DFT results

Crystal; Case; Method; Remark; Hirshfeld magnetic moment of Sn [μB]; net spin moment [μB]
Sn adatom on free-standing graphene with a 21.8° tilt grain boundary of pentagon-heptagon pairs; at the transition state for passing through; r²SCAN+rVV10; the spin state depends on the k-mesh; 0.04; 1